Computed values

tetragonal AgCrTi2 in P4/mmm | DFT-r2SCAN | average volume per atom 15 Å^3/atom
rhombohedral zinc metasilicate in R-3c | HSE06+BSE | n(589 nm) with excitonic effects 1.923; vs experiment: ZnSiO3 (amorphous): refractive index = 1.65 (at 589 nm)